[PBEsol] Ca2Zn3Ga4Sn (space group P-4m2), neutral Sn-on-Ca antisite, 30-atom cell: near-Fermi-level density of states (DOS, window half-width ≈ 0.4 eV) = 0.265 states/eV per atom
[PET-OMat-S (machine-learned potential)] intermetallic Sc2TiZn6 (space group P6/mmm): second-order elastic constant C44 = 37.91 GPa, Poisson's ratio (Voigt–Reuss–Hill average) = 0.256, aggregate compressional wave velocity VP = 5.010 km s⁻¹, aggregate shear-wave velocity VS = 2.868 km s⁻¹, Debye temperature ΘD from the average sound velocity = 370.5 K